Cu2LaLiSe3(121) [Pnma]
functional: r2SCAN+rVV10
surface energy: 0.65 J/m²